Calculated properties

β-Ga2O3 in C2/m, Ca on Ga's site, on the Ga site with 6 O neighbours at a mean 2.00 Å, net spin 2 μB at charge +1 and 1 μB at charge 0, in a metastable form at charge 0 by HISS (remark: such barriers missed their lab check, and real ones can be far lower) => Marcus-theory energy barrier to electron capture, initial charge +1 1.52 eV
rutile (titanium dioxide), Fe-on-Ti substitution, total spin moment of 4 μB in the +2 charge state and 3 μB in the +1 charge state by HISS (remark: one charge is never the lowest (negative U); the spin is unsure; a lower electronic state was found; the carrier changes its orbital on the way; depends on the cell's size; the host also self-traps holes; such barriers missed their lab check, and real ones can be far lower) => Marcus barrier for hole capture in charge state +1 0.02 eV
zinc-blende SiGe in F-43m, C on Si's site next to a vacancy of Ge, an ordered alloy, net spin 0 μB at charge 0 and 1 μB at charge -1 by HSE06 (remark: the same atoms are lower as another defect; the spin is unsure; may be a broken-symmetry spin state; other motions may carry the capture; such barriers missed their lab check, and real ones can be far lower) => Marcus-theory energy barrier to electron capture, initial charge 0 0.14 eV
wurtzite beryllium oxide, O vacancy, total spin moment of 0 μB in the +2 charge state and 1 μB in the +1 charge state by DD-r2SCAN (remark: such barriers missed their lab check, and real ones can be far lower) => Marcus-theory energy barrier to electron capture, initial charge +2 2.34 eV, classical thermal barrier for hole capture from the 1D configuration-coordinate model, starting charge state +1 1.27 eV, Marcus barrier for hole capture in charge state +1 1.17 eV
corundum (aluminum oxide), interstitial Ta, total spin moment of 2 μB in the +1 charge state and 1 μB in the 0 charge state by DD-r2SCAN (remark: such barriers missed their lab check, and real ones can be far lower) => Marcus-theory energy barrier to electron capture, initial charge +1 0.01 eV
gallium arsenide (GaAs), interstitial As, overall spin moment 0 μB when the defect charge is +1, 1 μB when it is 0, metastable arrangement when it is 0 by HISS (remark: one vibration describes it poorly; from an extrapolated curve; such barriers missed their lab check, and real ones can be far lower) => Marcus-theory energy barrier to electron capture, initial charge +1 0.02 eV
baddeleyite-type hafnia, Ba-on-Hf substitution next to interstitial H, overall spin moment 1 μB when the defect charge is 0, 0 μB when it is -1, metastable arrangement when it is -1 by HISS (remark: one charge is never the lowest (negative U); the host also self-traps holes; such barriers missed their lab check, and real ones can be far lower) => Marcus barrier for hole capture in charge state -1 0.01 eV
gallium nitride (GaN), O-on-N substitution next to the Ga vacancy, total spin moment of 1 μB in the +1 charge state and 2 μB in the 0 charge state by HSE06 (remark: the spin is unsure; may be a broken-symmetry spin state; the carrier's state changes on the way, so the curve is extrapolated; the carrier changes its orbital on the way; such barriers missed their lab check, and real ones can be far lower) => Marcus-theory energy barrier to electron capture, initial charge +1 1.54 eV
gallium phosphide (GaP), Cu-on-Ga substitution, total spin moment of 2 μB in the 0 charge state and 1 μB in the -1 charge state by HISS (remark: such barriers missed their lab check, and real ones can be far lower) => Marcus barrier for hole capture in charge state -1 0.10 eV
HZO (HfZrO4) in Pc, #7, Si-on-Hf substitution, total spin moment of 1 μB in the +1 charge state and 0 μB in the 0 charge state by DD-r2SCAN (remark: it has rearranged away from the named sites; from an extrapolated curve; such barriers missed their lab check, and real ones can be far lower) => Marcus-theory energy barrier to electron capture, initial charge +1 1.85 eV
bixbyite In2O3 in Ia-3, N on O's site next to interstitial H, net spin 1 μB at charge +3 and 0 μB at charge +2, in a metastable form at charge +3 by r2SCAN (remark: it has rearranged away from the named sites; one charge is never the lowest (negative U); the pair isn't bound at some charges; one vibration describes it poorly; one charge would lose its carrier to a band; the host also self-traps holes; from an extrapolated curve; such barriers missed their lab check, and real ones can be far lower) => Marcus barrier for hole capture in charge state +2 0.34 eV
4H-silicon carbide in P6_3mc, #186, Si vacancy next to interstitial H, hexagonal Si site, spin moment 2 μB in charge state -1 and 1 μB in charge state -2, metastable in charge state -2 by HISS (remark: the spin is unsure; the carrier changes its orbital on the way; such barriers missed their lab check, and real ones can be far lower) => Marcus-theory energy barrier to electron capture, initial charge -1 0.24 eV
diamond (carbon), Se at a substitutional site, overall spin moment 0 μB when the defect charge is 0, 1 μB when it is -1, metastable arrangement when it is 0 by r2SCAN (remark: one charge would lose its carrier to a band; from an extrapolated curve; such barriers missed their lab check, and real ones can be far lower) => Marcus-theory energy barrier to electron capture, initial charge 0 0.21 eV
silicon (Si), Sb at a substitutional site next to interstitial Si, overall spin moment 0 μB when the defect charge is +3, 1 μB when it is +2, metastable arrangement when it is +2 by HISS (remark: the pair isn't bound at some charges; the carrier changes its orbital on the way; such barriers missed their lab check, and real ones can be far lower) => Marcus-theory energy barrier to electron capture, initial charge +3 0.37 eV, classical thermal barrier for hole capture from the 1D configuration-coordinate model, starting charge state +2 0.00 eV, Marcus barrier for hole capture in charge state +2 0.01 eV
cubic calcium fluoride, O-on-F substitution, total spin moment of 0 μB in the +1 charge state and 1 μB in the 0 charge state by DD-r2SCAN (remark: a lower electronic state was found; one vibration describes it poorly; the carrier changes its orbital on the way; such barriers missed their lab check, and real ones can be far lower) => Marcus-theory energy barrier to electron capture, initial charge +1 0.61 eV, Marcus barrier for hole capture in charge state 0 0.08 eV
MgO in Fm-3m, C on O's site, net spin 2 μB at charge 0 and 1 μB at charge -1 by r2SCAN (remark: such barriers missed their lab check, and real ones can be far lower) => Marcus-theory energy barrier to electron capture, initial charge 0 0.49 eV, Marcus barrier for hole capture in charge state -1 0.75 eV
monoclinic zirconium dioxide, Ni-on-Zr substitution, total spin moment of 2 μB in the -2 charge state and 1 μB in the -3 charge state by HSE06 (remark: the carrier changes its orbital on the way; one vibration describes it poorly; the host also self-traps holes; from an extrapolated curve; such barriers missed their lab check, and real ones can be far lower) => Marcus barrier for hole capture in charge state -3 2.19 eV
α-quartz silica, C-on-Si substitution next to the O vacancy, overall spin moment 1 μB when the defect charge is +1, 0 μB when it is 0, metastable arrangement when it is +1 by HSE06 (remark: one charge is never the lowest (negative U); other motions may carry the capture; one vibration describes it poorly; such barriers missed their lab check, and real ones can be far lower) => Marcus-theory energy barrier to electron capture, initial charge +1 0.16 eV
gallium antimonide (GaSb), antisite Ga on the Sb sublattice, total spin moment of 1 μB in the -1 charge state and 0 μB in the -2 charge state by HSE06 (remark: depends on the cell's size; from an extrapolated curve; such barriers missed their lab check, and real ones can be far lower) => Marcus-theory energy barrier to electron capture, initial charge -1 0.83 eV, classical thermal barrier for hole capture from the 1D configuration-coordinate model, starting charge state -2 0.25 eV, Marcus barrier for hole capture in charge state -2 0.12 eV
aluminum nitride (AlN), Ge-on-Al substitution next to the N vacancy, overall spin moment 0 μB when the defect charge is 0, 1 μB when it is -1, metastable arrangement when it is 0 by r2SCAN (remark: one charge is never the lowest (negative U); such barriers missed their lab check, and real ones can be far lower) => Marcus-theory energy barrier to electron capture, initial charge 0 0.00 eV
tetragonal STO in I4/mcm, #140, Ir-on-Ti substitution, total spin moment of 2 μB in the +1 charge state and 1 μB in the 0 charge state by DD-r2SCAN (remark: the carrier changes its orbital on the way; depends on the cell's size; may include a distortion of the host itself; such barriers missed their lab check, and real ones can be far lower) => Marcus-theory energy barrier to electron capture, initial charge +1 0.29 eV, Marcus barrier for hole capture in charge state 0 0.27 eV
hexagonal La2O3 in P-3m1, Cr on La's site, net spin 2 μB at charge +1 and 3 μB at charge 0 by HSE06 (remark: the host also self-traps holes; such barriers missed their lab check, and real ones can be far lower) => Marcus barrier for hole capture in charge state 0 0.22 eV
rutile tin dioxide, Co-on-Sn substitution, total spin moment of 2 μB in the +1 charge state and 1 μB in the 0 charge state by HISS (remark: the spin is unsure; a lower electronic state was found; such barriers missed their lab check, and real ones can be far lower) => Marcus-theory energy barrier to electron capture, initial charge +1 0.70 eV, classical thermal barrier for hole capture from the 1D configuration-coordinate model, starting charge state 0 0.01 eV, Marcus barrier for hole capture in charge state 0 0.01 eV
zinc-blende ZnS in F-43m, Ag on Zn's site, net spin 2 μB at charge +1 and 1 μB at charge 0 by HISS (remark: from an extrapolated curve; such barriers missed their lab check, and real ones can be far lower) => Marcus barrier for hole capture in charge state 0 0.03 eV
zinc selenide (ZnSe), Ge-on-Zn substitution, total spin moment of 0 μB in the +2 charge state and 1 μB in the +1 charge state by r2SCAN (remark: such barriers missed their lab check, and real ones can be far lower) => Marcus-theory energy barrier to electron capture, initial charge +2 0.23 eV, classical thermal barrier for hole capture from the 1D configuration-coordinate model, starting charge state +1 0.02 eV, Marcus barrier for hole capture in charge state +1 0.01 eV
BN in F-43m, Co on B's site, net spin 2 μB at charge 0 and 3 μB at charge -1 by HSE06 (remark: such barriers missed their lab check, and real ones can be far lower) => Marcus barrier for hole capture in charge state -1 1.21 eV
monoclinic IGZO (InGaZnO4) in P2/m, #10, interstitial O next to interstitial O, cation-ordered structure, total magnetic moment 1 μB for q = +1 and 0 μB for q = 0 by HSE06 (remark: one charge is never the lowest (negative U); the pair isn't bound at some charges; one vibration describes it poorly; from an extrapolated curve; such barriers missed their lab check, and real ones can be far lower) => Marcus-theory energy barrier to electron capture, initial charge +1 0.12 eV, classical thermal barrier for hole capture from the 1D configuration-coordinate model, starting charge state 0 0.05 eV, Marcus barrier for hole capture in charge state 0 0.09 eV